Computed values

compound  symmetry  lab value  method  remark  result
scandium gallium aluminum oxide ScGa<sub>2</sub>AlO<sub>6</sub>  #146  -  MACE-MPA-0+D3(BJ) (machine-learned potential)  without LO-TO splitting  ω<sub>max</sub>(Γ) 676 cm^-1
m-hafnium(IV) oxide  -  band gap 6.0 eV (monoclinic, approximate)  GW (G₀W₀@PBE)  -  calculated E<sub>g</sub> 5.6 eV
Al<sub>2</sub>NP  #156  -  AM05  -  formation energy per atom -0.6 eV/atom
NiNaSi<sub>2</sub>O<sub>6</sub>  #21  -  PBE+U  -  volume 15 Å³ per atom